(0001)-oriented wurtzite AlN between shorted (001)-oriented nickel electrodes, ferroelectric: 8 cation layers, single domain, electrodes: FCC Ni strained to the ferroelectric, interfaces: abrupt | PBEsol on r²SCAN+rVV10 geometries (remark: the same calculation in HSE06 missed its lab check; the electrode is strained by up to 5.8%) | conduction-band offset from the electrode Fermi level (P away from the interface) 2.53 eV | n-type Schottky barrier with polarisation pointing towards the interface 2.64 eV | E_F − E_V at the interface that the polarisation points away from 1.69 eV | Φ_p (P pointing toward the interface) 1.58 eV
InAl3P4 [P-43m, #215], interstitial magnesium atom, ordered alloy | HSE06 hybrid DFT (remark: a lower state may be missing; a less sure level; may be too deep; a charge may not be stable; the host's gap may be too narrow; the guest may have taken a host atom's site; this method missed its lab check) | (+/0) CTL above the VBM 2.14 eV | donor ionization energy (+/0) 0.26 eV
the reactant complex of the gas-phase ligand exchange Nb(CH3)3Cl2 + Zn(C2H5)2 → Nb(C2H5)(CH3)2Cl2 + Zn(C2H5)(CH3), singlet | PW6B95-D3(BJ)//ωB97X-D3(BJ) (remark: not checked against measurements) | enthalpy relative to the separated reactants at 298 K -24.7 kJ/mol
free-standing 2H-MoTe2 monolayer containing C_Te next to V_Te in the opposite Te sublayer | HSE06 hybrid DFT (remark: such sites, shapes and spins missed their lab check) | minimum C–Mo distance for defect charge -1 1.97 Å | Bader (QTAIM) charge of the C atom, q = -1 -1.22 e | minimum C–Mo distance for defect charge -2 1.98 Å | Bader (QTAIM) charge of the C atom, q = -2 -1.21 e
a-Ga-Zn-O (cation ratio Ga:Zn = 1:2), O atom (bonded to 1 Ga and 2 Zn; 3.90 Å from the defect) at interstitial H (charge -1; as a hydroxyl; nearest metals Ga at 2.3 Å, Zn at 2.4 Å, Ga at 2.6 Å, Ga at 2.7 Å and Zn at 2.8 Å) | r2SCAN meta-GGA (remark: not checked against measurements; a learned potential made the glass; it may ionize in a larger cell; metals trap two of the electrons, and in HSE06 such forms are almost never as stable as charge +1; without the cell's charged background, about 0.2 eV higher per unit of positive charge; with the core hole its sign may differ) | O 1s BE shift (initial state only) vs. mean O BE of the defect-free film -0.16 eV | ΔE_B(O 1s, initial state) with respect to the same site in the defect-free cell 0.13 eV
tantalum(III) nitride [P-6m2, #187], diffusion of interstitial palladium | optB86b-vdW on r²SCAN geometries (remark: not checked against measurements) | activation energy for migration within the (001) plane 2.21 eV | upper-bound activation energy for migration in three dimensions 3.82 eV | dissolution energy of Pd at the rate-limiting saddle point (reference: bulk palladium) 13.98 eV | relative energy of the true interstitial configuration, referenced to the most stable configuration with the atom on a host site 0.19 eV | migration barrier for purely interstitial diffusion, without occupying a host lattice site 2.74 eV
Mn substituting for Ni at the coincidence interface of NiAl(110) with bcc Ta(110), one solute atom per 0.70 nm², matched at 2:3 surface cells, rotated by 0°, Ta strained by 0.1% and 0.1% | r2SCAN meta-GGA (remark: this method missed its lab check; an idealized interface, with no sites tried inside the Ta; the conductor would break within itself first) | free-surface minus interface segregation energy per solute atom (Rice-Wang, negative = embrittling), with the solute on the Ta fracture surface 0.40 eV | change in ideal work of separation per area, solute remaining on the Ta surface 0.09 J/m2
(CH3)3CN_ad on the Si termination of tetragonal MoSi2(112) already bearing N adatoms at an areal density of 7.3 nm⁻², in-plane cell area 1.24 nm² | optB88-vdW//rev-vdW-DF2 (remark: the same calculation in rev-vdW-DF2 missed its lab check on clean surfaces; the surface itself rearranges; an adsorbed state may be short-lived; the layer has a lower arrangement that the search missed; may include a further rebuilding of the surface) | energy of formation from CH4(g), NH3(g) and H2(g) 1.72 eV
bulkward diffusion of N at C54-phase TiSi2(131) (Si/Ti termination), axes a < b < c, the most weakly bound atom of an adsorbed layer of 5.4 N atoms/nm² (4 per cell), with the others left on the surface, from its most stable site up to 2.15 Å deep to that 2.15 to 4.3 Å deep | BEEF-vdW on rescaled rev-vdW-DF2 geometries (remark: not checked against measurements; metastable, as a structure with a displaced host atom lies lower) | zero-point-exclusive overall barrier height 2.04 eV
amorphous In-Ga-Zn oxide (In:Ga:Zn = 3:1:1), In atom (bonded to 5 O at 2.10 to 2.26 Å), defect-free, quenched sample 6 | r2SCAN meta-GGA (remark: such values missed their lab check, which had only other elements; a learned potential made the glass) | ¹¹⁵In NMR quadrupolar coupling parameter C_Q 303 MHz | η_Q 0.34
wurtzite GaN [P63mc], B on Ga's site next to Fe on Ga's site, in its lowest form at each charge | HSE06 hybrid DFT (remark: not checked against measurements) | charge-state -1 relaxation volume, Fermi level pinned to the valence band edge -10.7 Å^3 | relaxation volume of the defect with charge -1, electron chemical potential at the CBM -16.8 Å^3 | rate of change of the formation energy with equibiaxial tensile strain in (001), charge -1, Fermi level at the top of the valence band 215 meV/% | strain sensitivity of the defect formation energy under [100] uniaxial tensile stress, signed minimum over orientations (q = -1, Fermi level at VBM) 47 meV/% | max. dE_f/dε over orientations (uniaxial stress ∥ [100], tensile ε > 0, q = -1, E_F = E_VBM) 88 meV/%
Al(Me-amd)(CH3)2 adsorbed on Al/Co-terminated CoAl(110), Me-amd: N,N'-dimethylacetamidinate | detailed balance with unit sticking on optB88-vdW//rev-vdW-DF2 (remark: the same calculation in rev-vdW-DF2 missed its lab check on binding energies; a bond is so stretched that an adsorbate may be little more than its pieces) | log10 of the desorption rate constant in s⁻¹ at 200 °C 0.6
pre-reaction complex of the gas-phase protolysis PtCl2(CO)2 + CH3C(O)OH → Pt(CH3C(O)O)Cl(CO)2 + HCl, in the singlet electronic state | PW6B95-D3(BJ)//ωB97X-D3(BJ) (remark: not checked against measurements) | enthalpy relative to the separated reactants at 298 K -34.2 kJ/mol
baddeleyite-type hafnium(IV) oxide, calcium at the hafnium position adjacent to tantalum at the hafnium position, charge -2, spin 1/2, about C1 symmetry, nucleus: O with 1 Hf at 1.98 Å, 1 Ta at 1.99 Å and 1 Ca at 2.33 Å, 1.99 Å from the atom with the most spin | DD-PBE0 on HSE06 geometries | isotropic part of the ¹⁷O hyperfine tensor 5.32 MHz | ¹⁷O anisotropic hfi parameter (A∥ − a)/2 -3.66 MHz | spin density integrated over the atom's Voronoi cell 0.042 electrons
rutile (titanium(IV) oxide), ruthenium at the titanium position, charge +3, spin 1/2, about Cs symmetry, nucleus: Ru with 6 O at 1.74 to 2.13 Å, part of the defect and with the most spin | DD-PBE0 on HSE06 geometries (remark: not checked against measurements) | e²Qq/h for ¹⁰¹Ru 267 MHz
wz-Zn0.67Mg0.33O with Al and compensating vacancies on 8.33% and 4.17% of the cation lattice sites, respectively, stress-free, one Zn26Mg16Al4O48 SQS, most favourable unconstrained ferroelectric reversal path identified in a cell of 48 f.u. | GGA-PBEsol (remark: not checked against measurements) | polarization reversal barrier 17.1 meV per formula unit